Calculated properties

r2SCAN+rVV10 run on BaCaMgSbAs in Cmc2_1 finished: 1D u_rms(Ba) at 298 K = 0.109 Å, 1D u_rms(Ca) at 298 K = 0.106 Å, 1D u_rms(Mg) at 298 K = 0.107 Å, 1D u_rms(Sb) at 298 K = 0.099 Å, 1D u_rms(As) at 298 K = 0.094 Å
r2SCAN + spin-orbit coupling run on phenakite (beryllium silicate), free holes finished: absolute Seebeck coefficient S(T = 600 K) at doping level N = 1e+18 cm⁻³ = 800 uV/K, absolute Seebeck coefficient S(T = 600 K) at doping level N = 1e+19 cm⁻³ = 602 uV/K, absolute Seebeck coefficient S(T = 600 K) at doping level N = 1e+20 cm⁻³ = 404 uV/K, absolute Seebeck coefficient S(T = 600 K) at doping level N = 1e+21 cm⁻³ = 210 uV/K
r2SCAN run on Cu2Al2Se3S in C2 finished: formation enthalpy = -0.8 eV per atom
r2SCAN+U run on Li2BaMnV2O8 in P-3, at T = 300 K finished: lattice component of thermal conductivity (κ_l) = 3.1 W m⁻¹ K⁻¹, κ_L (isotopically pure) = 3.1 W m⁻¹ K⁻¹, lattice thermal conductivity of a polycrystal with 100 nm grains = 2.3 W m⁻¹ K⁻¹, thermal diffusivity of the lattice = 1.3 mm²/s, volumetric specific heat at constant volume = 2.49 MJ/(m³ K), heat-capacity-weighted phonon–phonon linewidth in per cent of frequency = 2.3